Simulation summary

1. La2 N1 Sc1 Sn1 (space group No. 123), using the La2YSnN cell parameters: r2SCAN product of resistivity and electron mean free path along the c direction 13.10 10⁻¹⁶ Ω m²
2. ordered Mg0.25Cd0.25Zn0.5O (space group No. 119): TASK CBM effective mass 0.26 m₀
3. Cd2Hg2ZnS5 (space group R3m), +0.75% biaxial strain in the (0001) plane: HSE06 strain component in the direction normal to (0001) -0.610 %
4. K2 Nb3 O9 Rb1 (space group No. 156): PBEsol average volume per atom 13.0 Å³/atom
5. ordered Al0.5In1.5SiS (space group No. 5): PET-MAD-S 1.6 (machine-learned potential) v_t (polycrystal) 2.486 km/s, θ_D^el 281.1 K
6. MgAgNiAl (space group F-43m): PET-OMat-S (machine-learned potential) modulus of rigidity (Hill average) 39.04 GPa, VRH-averaged elastic modulus E 103.6 GPa, elastic stiffness c11 129.5 GPa, elastic stiffness c12 85.23 GPa, elastic stiffness c44 57.05 GPa, Poisson's ratio (Voigt–Reuss–Hill average) 0.327
7. Be1 Se2 Zn1 (space group No. 8): PET-MAD-S 1.6+D3(BJ) (machine-learned potential) formation energy -0.89 eV per atom
8. Br4 Rb1 S1 Ta1 (space group No. 5): PET-OMat-S+D3(BJ) (machine-learned potential) bulk modulus 14 GPa
9. Be5NbO6 (space group C2/m): r2SCAN (remark: without LO-TO splitting) ω_max(Γ) 1164 cm⁻¹
10. Br2 Li4 O1 (space group No. 139), ε = +2.25% along [110], all other strain components zero: HSE06 lowest zone-center optical phonon frequency (negative if imaginary) 77.06 cm⁻¹
11. ordered Hg0.2Zn0.8S0.2Se0.8 (space group No. 160): GAM average volume per atom 25.4 Å³/atom
12. B2 Lu1 Rh3 (space group No. 191): PET-MAD-S 1.6 (machine-learned potential) average volume per atom 12.8 Å³/atom
13. ordered In0.25Ga0.75P0.25As0.75 (space group No. 38): TASK computed E_g^dir 1.072 eV
14. ordered Ge0.25Si0.75 (space group No. 187): SCAN computed E_g^dir 1.071 eV
15. Cd1 Sb2 (space group No. 98), (110) plane strained biaxially by +1.5%: SG4 near-Fermi-level density of states (DOS, window half-width ≈ 0.2 eV) 0.135 states/eV per atom, E(ε) − E(0) 3.061 meV atom⁻¹, average of the two in-plane principal stresses (tension taken as positive) 1.111 GPa
16. hexagonal CdTe, +1% uniaxial deformation along [0001]: LDA E(ε) − E(0) 0.377 meV atom⁻¹, uniaxial stress (+ tensile, − compressive) 0.595 GPa